{"formula": "Sb4Se3", "sg": "R-3m", "case": "pressure: 3 GPa", "xc": "rVV10", "volume change [%]": -6.272}
{"formula": "HfZrSnS6", "sg": "R3", "case": "pressure: 0.5 GPa", "xc": "r²SCAN+D3(BJ)", "volume change [%]": -1.684}
{"formula": "GaAl2N3", "sg": "P-3m1", "case": "pressure: 2 GPa", "xc": "r2SCAN", "volume change [%]": -0.738}
{"formula": "Cd3HgZn2Te6", "sg": "P3m1", "case": "pressure: 1.5 GPa", "xc": "HSE06", "volume change [%]": -3.285}
{"formula": "AlB2N3", "sg": "I-4m2", "case": "at 6 GPa", "xc": "r2SCAN", "volume change [%]": -1.855}
{"formula": "Co4NiPtGa6", "sg": "I4/mmm", "case": "pressure: 10 GPa", "xc": "r2SCAN", "volume change [%]": -4.516}
{"formula": "Na2CaGeCl6", "sg": "R3", "case": "pressure: 1 GPa", "xc": "r2SCAN", "volume change [%]": -3.123}
{"formula": "CsNbCl6", "sg": "R-3", "case": "at 6 GPa", "xc": "HSE06", "remark": "doubtful: two programs disagree under PBEsol", "volume change [%]": -26.74}
{"formula": "IrPt3Rh4", "sg": "R-3m", "case": "pressure: 4.5 GPa", "xc": "r2SCAN", "volume change [%]": -1.485}
{"formula": "Ba2CoAgC", "sg": "P4/mmm", "case": "pressure: 6 GPa", "xc": "r2SCAN", "volume change [%]": -9.125}
{"formula": "Mg2CdO3", "sg": "P-3m1", "case": "pressure: 6 GPa", "xc": "r2SCAN", "volume change [%]": -3.424}
{"formula": "Rb2PdF5", "sg": "P4/mmm", "case": "pressure: 7.5 GPa", "xc": "r2SCAN", "volume change [%]": -18.55}
{"formula": "F", "sg": "Fmmm", "case": "at 1 GPa", "xc": "HSE06+D3", "remark": "doubtful: two programs disagree under rVV10", "volume change [%]": -10.23}
{"formula": "eta-Ti3N2", "sg": "R-3m", "case": "at 10 GPa", "xc": "r2SCAN", "volume change [%]": -4.064}
{"formula": "Hf2GaSb3", "sg": "P-4m2", "case": "at 4.5 GPa", "xc": "r2SCAN", "volume change [%]": -4.033}
{"formula": "ordered Ga0.5Al0.5N", "sg": "P3m1", "case": "pressure: 12 GPa", "xc": "PBEsol", "volume change [%]": -5.327}
{"formula": "Ac2O3", "sg": "P-3m1", "case": "pressure: 8 GPa", "xc": "HSE06", "volume change [%]": -6.678}
{"formula": "K4H3F", "sg": "I4/mmm", "case": "pressure: 6 GPa", "xc": "r2SCAN", "volume change [%]": -19.22}
{"formula": "HfSiO4", "sg": "I4_1/amd", "case": "pressure: 15 GPa", "xc": "r2SCAN", "volume change [%]": -5.304}
{"formula": "CsSrH2F", "sg": "P4/mmm", "case": "pressure: 1 GPa", "xc": "r2SCAN", "volume change [%]": -3.611}
{"formula": "GaAl2As3", "sg": "I-4m2", "case": "pressure: 3 GPa", "xc": "r2SCAN", "volume change [%]": -3.612}
{"formula": "ordered SrS0.2Se0.8", "sg": "I4/mmm", "case": "pressure: 4 GPa", "xc": "r2SCAN", "volume change [%]": -7.129}
{"formula": "Sc2GaN3", "sg": "I4/mmm", "case": "pressure: 9 GPa", "xc": "HSE06", "volume change [%]": -3.775}
{"formula": "ordered Sc0.5Al0.5N", "sg": "P4/nmm", "case": "pressure: 1.5 GPa", "xc": "HSE06", "volume change [%]": -0.647}